Calculated properties

HSE06 ΔSCF on r2SCAN+rVV10 geometries run on hydroxylated m-ZrO2(-111) slab with 4.5 bridge-bonded OH per nm² of surface, surface Zr atom (bonded to 6 O, and to O of the adsorbate; 1.6 Å below the adsorbate-free surface's top heavy atom; one of 2 alike) beside intact adsorbed Si(OEt)4, θ = 0.75 nm⁻² (remark: its lab check passed, but had no case like this; a bond of the surface opens; less sure for a transition metal in a compound) finished: Zr 3d5/2 binding energy shift relative to the substrate peak = 0.13 eV